compound & space group & system & method & γ$_{surf}$ [J m-2] \\
\hline
(11-20) TiMoN$_{2}$ surface & P-6m2, no. 187 & 4.3 Å thick layer & GGA-PBEsol & 2.99 \\